Simulation summary

Compound  Space group  System  Theory  Remark  Work function Φ [eV]
InRh8  I4/mmm, #139  (110) face, 11.5 Å film  r2SCAN+rVV10  -  5.05
HfPV2  Cmcm, #63  (100) face, 5.0 Å film  DFT-PBEsol  -  3.64
Hf2MoPtSi2  Pmc2_1, #26  (010) face, 15.4 Å film  r2SCAN+SOC  -  4.28
AsLa4Te3  R-3m, #166  (10-10) face, 3.8 Å film  rev-vdW-DF2  -  3.31
Ni4Sb2Y  P4_2/mnm, #136  (100) face, 7.4 Å film  optB86b-vdW  -  4.61
Ba2N  R-3m, #166  (11-20) face, 9.9 Å film  DFT (LDA)  -  2.33
GaIrMgTi  F-43m, #216  (110) face, 6.6 Å film  r2SCAN+D3(BJ)+SOC  -  4.11
Ca5Au2  C2/c  (001) surface, 11.4 Å film  r2SCAN+D3(BJ)-ATM  -  2.88
Cu3In  P63/mmc  (0001) surface, 8.6 Å film  DFT-HSE06  -  4.56
GeLaTa  P4/nmm, #129  (100) face, 10.1 Å film  BEEF-vdW  -  3.44
MoPt5  P-62m, #189  (10-10) face, 16.6 Å film  BEEF-vdW  -  5.51
CaAg3In  I4mm  (100) surface, 6.2 Å film  HISS+SOC  -  3.38
Au2Sn3  P6_3/mmc, #194  (0001) face, 6.6 Å film  SG4  -  3.90
MgTaNi2  P4/mmm  (110) surface, 4.3 Å film  SG4  -  4.10
AlAu  Pnma, #62  (100) face, 9.3 Å film  DFT-r2SCAN  -  4.26
Cu2Pt3W  P4/mmm, #123  (110) face, 7.8 Å film  DFT-HSE06  -  4.97
Ag3RuSc4  P4/mmm, #123  (110) face, 9.2 Å film  DFT-HSE06  -  3.61
L10 CdPd  -  (110) face, 8.5 Å film  DFT-PBEsol  -  4.34
Pd3Pt2Y  R-3m, #166  (0001) face, 21.1 Å film  DFT-r2SCAN  -  4.17
Au5Cu4  -  (001) film, about 7 Å thick, with Zn for the outermost Au  DFT (LDA)  -  3.86
AsCo2Te2  P6_3/mmc, #194  isolated sheet, 4 layers  HSE06+D3(BJ)  doubtful  5.03
WP2  Cmc21  (100) surface, 9.5 Å film  DFT-PBEsol  -  4.84
La4SSbSe2  Imma, #74  (110) face, 6.1 Å film  DFT (LDA)  -  3.27
ZrPd2Au  I4/mmm  (100) surface, 4.0 Å film  SCAN+rVV10  -  4.74
Ba2Pt6GaAs  R-3m  (11-20) surface, 13.4 Å film  r2SCAN+SOC  -  4.24
BaLaAu2Sn2  P-3m1  (11-20) surface, 7.2 Å film  vdW-DF-C09  -  3.34
CoNi2Zn  R-3m, #166  (10-10) face, 5.8 Å film  DFT-HSE06  -  4.16
layered perovskite O4RuSr2  I4/mmm, #139  (001) face, 12.7 Å film  v2-sregTM  -  2.63
HfNbPd  P4/nmm, #129  (100) face, 5.1 Å film  BEEF-vdW  -  3.95
Ag4BaZn4  I4/m, #87  (101) face, 8.1 Å film  SG4  -  3.45
AlTi2W  P4/mmm, #123  (110) face, 4.6 Å film  DFT-PBEsol  -  4.51
RuZr5  P4/mmm, #123  (110) face, 9.2 Å film  r2SCAN+D3(BJ)  -  3.91